First-principles data

| formula | system | functional | remark | base-10 logarithm of the forward reaction rate constant in s⁻¹ at 200 °C | base-10 logarithm of the forward reaction rate constant in s⁻¹ at 300 °C | base-10 logarithm of the forward reaction rate constant in s⁻¹ at 400 °C | common logarithm of the rate constant of the back reaction in s⁻¹ per site, at 300 °C and unit coverages |
|---|---|---|---|---|---|---|---|
| reaction Ru(tmm)(CO)* → Ru(tmm)* + CO* on Ru(10-11) | tmm: trimethylenemethane | harmonic transition-state theory on rev-vdW-DF2 | this method missed its lab check on barriers | 10.7 | 11.1 | 11.3 | 10.0 |